First-principles data

Te$_2$Br$_2$Cl$_2$ in P1, no. 1 by r2SCAN+rVV10 → mass density 4.30 g/cm³, energy above the convex hull of competing phases 42 meV per atom, E$_{coh}$ 2.23 eV per atom
Ba3Nb2O7 in I4/mmm by r²SCAN → mass density 6.49 g/cm³, energy above the convex hull of competing phases -2 meV per atom, E$_{coh}$ 6.29 eV per atom, electronic DOS g(E$_F$) 0.23 per eV per atom
Ca$_2$Pd$_3$Si$_5$ in Ibam, no. 72 by r²SCAN → mass density 5.21 g/cm³, energy above the convex hull of competing phases 10 meV per atom, E$_{coh}$ 4.66 eV per atom, electronic DOS g(E$_F$) 0.30 per eV per atom
Zn$_2$VO$_4$ in Imma, no. 74 by r2SCAN+U → mass density 5.52 g/cm³, energy above the convex hull of competing phases 20 meV per atom; vs experiment: Zn2VO4 (Fd-3m): density 5.2 g/cm³
NbV$_2$O$_6$ in P1, no. 1 by r2SCAN+U → mass density 4.69 g/cm³, energy above the convex hull of competing phases 67 meV per atom
Ag$_2$CdSiTe$_3$Se in Cm, no. 8 by r2SCAN+rVV10 → mass density 5.77 g/cm³, energy above the convex hull of competing phases 41 meV per atom, E$_{coh}$ 3.07 eV per atom
TiRh3 in Pm-3m by r²SCAN → mass density 10.62 g/cm³, energy above the convex hull of competing phases -58 meV per atom, E$_{coh}$ 5.92 eV per atom, electronic DOS g(E$_F$) 0.83 per eV per atom; vs experiment: density 10.51 g/cm³
Ba3ZrNb2O9 in P63/mmc by r²SCAN → mass density 6.32 g/cm³, energy above the convex hull of competing phases 37 meV per atom, E$_{coh}$ 6.59 eV per atom
GaRuO$_4$ in P2$_1$/c, no. 14 by r²SCAN → mass density 6.29 g/cm³, energy above the convex hull of competing phases 5 meV per atom, E$_{coh}$ 4.88 eV per atom
CuMnO2 in C2/m by r2SCAN+U → mass density 5.39 g/cm³, energy above the convex hull of competing phases -27 meV per atom; vs experiment: density 5380 kg/m³ (crednerite)
MgGaAlS4 in I-4 by r2SCAN+rVV10 → mass density 2.71 g/cm³, energy above the convex hull of competing phases 19 meV per atom, E$_{coh}$ 4.22 eV per atom
KPaAs$_2$ in R-3m, no. 166 by r²SCAN → mass density 5.82 g/cm³, energy above the convex hull of competing phases -108 meV per atom, E$_{coh}$ 4.27 eV per atom
Ba$_3$Ga$_4$ in Immm, no. 71 by r²SCAN → mass density 5.01 g/cm³, energy above the convex hull of competing phases 31 meV per atom, E$_{coh}$ 2.99 eV per atom, electronic DOS g(E$_F$) 0.82 per eV per atom
EuIr$_2$Si$_2$ in I4/mmm, no. 139 by r²SCAN → mass density 11.51 g/cm³, energy above the convex hull of competing phases -131 meV per atom, E$_{coh}$ 6.21 eV per atom, electronic DOS g(E$_F$) 0.51 per eV per atom
Na$_2$NbH$_6$ in I4/mmm, no. 139 by r²SCAN → mass density 2.37 g/cm³, energy above the convex hull of competing phases 18 meV per atom, E$_{coh}$ 2.73 eV per atom
Mn3CoSi4 in R3 by r²SCAN → mass density 6.07 g/cm³, energy above the convex hull of competing phases 44 meV per atom, E$_{coh}$ 4.47 eV per atom, electronic DOS g(E$_F$) 0.37 per eV per atom